Computed values

At the LDA level, a nanosheet of InSbSeTe2 in R3m (2 layers) shows a cleavage energy of 0.3 J/m2.

According to LDA, the (010) CdHgZnTe3 surface in Imm2 (6.9 Å film) has a computed band gap of 1.1 eV.